Calculated properties

According to r2SCAN+rVV10, C₁₄H₂₄CuN₂O₁₀S₄ (P1̄, #2) has a mean Bader charge on nitrogen atoms of -1.32 e, a mean Bader charge on hydrogen atoms of 0.19 e, a mean Bader charge on copper atoms of 1.24 e, a mean Bader charge on carbon atoms of 0.07 e, a mean Bader charge on oxygen atoms of -1.35 e and a mean Bader charge on sulfur atoms of 2.32 e.

At the DFT (r2SCAN) level, Pa₂U₂Se₇ (Imm2, #44) shows a mean Bader charge on protactinium atoms of 2.07 e, a mean Bader charge on uranium atoms of 1.81 e and a mean Bader charge on selenium atoms of -1.11 e.

According to r2SCAN+rVV10, C₁₀H₁₂O₂ (P1̄, #2) has a mean Bader charge on carbon atoms of 0.05 e, a mean Bader charge on hydrogen atoms of 0.16 e and a mean Bader charge on oxygen atoms of -1.19 e.

At the r2SCAN+rVV10 level, NaAgBiCl₆ (C2/c, #15) shows a mean Bader charge on sodium atoms of 0.89 e, a mean Bader charge on silver atoms of 0.87 e, a mean Bader charge on bismuth atoms of 1.77 e and a mean Bader charge on chlorine atoms of -0.59 e.

At the DFT (r2SCAN) level, Y₄InSnC₂ (P6̄m2, #187) shows a mean Bader charge on yttrium atoms of 1.72 e, a mean Bader charge on indium atoms of -1.16 e, a mean Bader charge on tin atoms of -1.12 e and a mean Bader charge on carbon atoms of -2.31 e.

At the DFT (r2SCAN) level, Sr2Zn2Ga (C2/m) shows a mean Bader charge on strontium atoms of 1.28 e, a mean Bader charge on zinc atoms of -0.83 e and a mean Bader charge on gallium atoms of -0.91 e.

According to DFT (r2SCAN), ScAu₂Zn₂ (I4/mmm, #139) has a mean Bader charge on scandium atoms of 1.71 e, a mean Bader charge on gold atoms of -1.20 e and a mean Bader charge on zinc atoms of 0.34 e.

According to DFT (r2SCAN), Y5In2Ga (Pbam) has a mean Bader charge on yttrium atoms of 1.35 e, a mean Bader charge on indium atoms of -2.17 e and a mean Bader charge on gallium atoms of -2.40 e.

According to r2SCAN+rVV10, RbUSeS (R3m, #160) has a mean Bader charge on rubidium atoms of 0.79 e, a mean Bader charge on uranium atoms of 1.86 e, a mean Bader charge on selenium atoms of -1.28 e and a mean Bader charge on sulfur atoms of -1.37 e.

According to DFT (r2SCAN), ordered inverse spinel magnesium orthostannate (P4₁22, #91) has a mean Bader charge on magnesium atoms of 1.75 e, a mean Bader charge on tin atoms of 2.52 e and a mean Bader charge on oxygen atoms of -1.51 e.

According to r2SCAN+rVV10, TaS₄At (P1̄, #2) has a mean Bader charge on tantalum atoms of 1.95 e, a mean Bader charge on sulfur atoms of -0.47 e and a mean Bader charge on astatine atoms of -0.06 e.

At the DFT (r2SCAN) level, La2MnRh4As3 (P-4m2) shows a mean Bader charge on lanthanum atoms of 1.57 e, a mean Bader charge on manganese atoms of 0.67 e, a mean Bader charge on rhodium atoms of -0.64 e and a mean Bader charge on arsenic atoms of -0.42 e.

At the r2SCAN+rVV10 level, Na₂AgU₂Se₆ (C2/m, #12) shows a mean Bader charge on sodium atoms of 0.86 e, a mean Bader charge on silver atoms of 0.42 e, a mean Bader charge on uranium atoms of 2.00 e and a mean Bader charge on selenium atoms of -1.02 e.

At the r2SCAN+U level, Tl2CuCoF6 (I4/mmm) shows a mean Bader charge on thallium atoms of 0.89 e, a mean Bader charge on copper atoms of 1.41 e, a mean Bader charge on cobalt atoms of 1.55 e and a mean Bader charge on fluorine atoms of -0.79 e.

According to DFT (r2SCAN), Hf4FeCo (I422) has a mean Bader charge on hafnium atoms of 0.93 e, a mean Bader charge on iron atoms of -1.81 e and a mean Bader charge on cobalt atoms of -1.90 e.

According to r2SCAN+rVV10, TlPuS2 (R-3m) has a mean Bader charge on thallium atoms of 0.59 e, a mean Bader charge on plutonium atoms of 1.81 e and a mean Bader charge on sulfur atoms of -1.20 e.

According to r2SCAN+U, Na2CuSi4O10 (P-1) has a mean Bader charge on sodium atoms of 0.90 e, a mean Bader charge on copper atoms of 1.28 e, a mean Bader charge on silicon atoms of 3.33 e and a mean Bader charge on oxygen atoms of -1.64 e.

According to DFT (r2SCAN), ScCuZn (Amm2, #38) has a mean Bader charge on scandium atoms of 1.48 e, a mean Bader charge on copper atoms of -0.86 e and a mean Bader charge on zinc atoms of -0.62 e.

At the DFT (r2SCAN) level, PdCu3 (I4/mmm) shows a mean Bader charge on palladium atoms of -0.40 e and a mean Bader charge on copper atoms of 0.13 e.

At the r2SCAN+rVV10 level, Rb₄BeAs₂ (R3̄m, #166) shows a mean Bader charge on rubidium atoms of 0.73 e, a mean Bader charge on beryllium atoms of 1.45 e and a mean Bader charge on arsenic atoms of -2.18 e.

At the r2SCAN+rVV10 level, C18H14O2 (P-1) shows a mean Bader charge on carbon atoms of 0.06 e, a mean Bader charge on hydrogen atoms of 0.09 e and a mean Bader charge on oxygen atoms of -1.20 e.

At the DFT (r2SCAN) level, Sr₂Zn₂In (C2/c, #15) shows a mean Bader charge on strontium atoms of 1.28 e, a mean Bader charge on zinc atoms of -0.80 e and a mean Bader charge on indium atoms of -0.98 e.

According to r2SCAN+rVV10, Ba₈GeN₂ (C2/m, #12) has a mean Bader charge on barium atoms of 0.80 e, a mean Bader charge on germanium atoms of -2.13 e and a mean Bader charge on nitrogen atoms of -1.87 e.

According to r2SCAN+U, Li₅Ni₃Ti₂O₁₀ (P1̄, #2) has a mean Bader charge on lithium atoms of 0.90 e, a mean Bader charge on nickel atoms of 1.34 e, a mean Bader charge on titanium atoms of 2.34 e and a mean Bader charge on oxygen atoms of -1.32 e.

At the r2SCAN+U level, GdMnSbO₆ (P312, #149) shows a mean Bader charge on gadolinium atoms of 2.30 e, a mean Bader charge on manganese atoms of 2.03 e, a mean Bader charge on antimony atoms of 3.06 e and a mean Bader charge on oxygen atoms of -1.23 e.

According to DFT (r2SCAN), vanadium tetraphosphide (C2/c, #15) has a mean Bader charge on vanadium atoms of 1.19 e and a mean Bader charge on phosphorus atoms of -0.30 e.

According to r2SCAN+rVV10, CaY₄Sb₅ (Immm, #71) has a mean Bader charge on calcium atoms of 1.40 e, a mean Bader charge on yttrium atoms of 1.74 e and a mean Bader charge on antimony atoms of -1.67 e.

According to DFT (r2SCAN), Nb₆GaGe (Pm3̄, #200) has a mean Bader charge on niobium atoms of 0.34 e, a mean Bader charge on gallium atoms of -0.88 e and a mean Bader charge on germanium atoms of -1.17 e.

At the DFT (r2SCAN) level, Ni₅Zn₂Ga (I4/mmm, #139) shows a mean Bader charge on nickel atoms of -0.18 e, a mean Bader charge on zinc atoms of 0.23 e and a mean Bader charge on gallium atoms of 0.42 e.

At the DFT (r2SCAN) level, CaPdP (P6̄m2, #187) shows a mean Bader charge on calcium atoms of 1.46 e, a mean Bader charge on palladium atoms of -0.59 e and a mean Bader charge on phosphorus atoms of -0.86 e.

According to DFT (r2SCAN), Sr₂ScPd₃Sb₄ (P4̄m2, #115) has a mean Bader charge on strontium atoms of 1.44 e, a mean Bader charge on scandium atoms of 1.52 e, a mean Bader charge on palladium atoms of -0.75 e and a mean Bader charge on antimony atoms of -0.54 e.

According to DFT (r2SCAN), Ba₅Ga₂Bi (I4/mcm, #140) has a mean Bader charge on barium atoms of 1.03 e, a mean Bader charge on gallium atoms of -1.54 e and a mean Bader charge on bismuth atoms of -1.97 e.